| formula | symmetry | theory | remark | maximum zone-center phonon frequency (no LO-TO splitting) [cm⁻¹] |
|---|---|---|---|---|
| TiTa4Hf5 | P4/mmm | PET-OMat-S (machine-learned potential) | without LO-TO splitting | 170 |
| SnKScS4 | Imma | DFT (PBEsol) | without LO-TO splitting | 323 |
| CsIO3 | R3m | BLYP | without LO-TO splitting | 641 |
| Pb4Cd3S3Se4 | R3m | SevenNet-0 (machine-learned potential) | without LO-TO splitting | 235 |